Q: What does r2SCAN+SOC give for the neutral point defect Al_{Zr} in Zr2AlN in R-3m, #166 (52-atom cell, μi = μi(pure element))?
A: The E_f is 2.1 eV.

Task: estimate the DFT (r2SCAN) result for the neutral point defect V_{Ir} in HfZrMoIr in F-43m, #216 (32-atom cell, μi = μi(pure element)).
Answer: E_f 4.4 eV